According to LAK on r2SCAN geometries, 3C-SiC (F-43m) with Sb on 1.56% of the C sites (7.6×10²⁰ cm⁻³) (periodic array of neutral dopants, at the undoped r2SCAN lattice, no spin-orbit coupling) (remark: not checked against measurements; the valence band edge is ill-defined) has a computed mean energy of the Sb p level in the gap (above the valence band edge) of 0.14 eV, a computed bottom of the Sb p level in the gap (above the valence band edge) of -0.44 eV, a computed top of the Sb p level in the gap (above the valence band edge) of 0.37 eV, an electron filling of the antimony p level in the bandgap of 100 % and a share on Sb of the Sb p level in the gap of 27 %.